DFT results

Q: What does optB88-vdW//rev-vdW-DF2 give for CO2(ads) → CO(ads) + O(ads) on Mo(110) at an O precoverage of 6.2 nm⁻² (cell cross-section 1.12 nm^2) (remark: the same calculation in rev-vdW-DF2 missed its lab check on clean surfaces' barriers; the layer rearranges into a higher form than its reference, and a lower one may exist)?
A: The activation barrier relative to the adsorbed reactant is 0.29 eV, the activation barrier for the back reaction starting from separately adsorbed products is 1.84 eV and the transition-state energy relative to that on the clean surface, both referenced to the gas phase is 0.70 eV.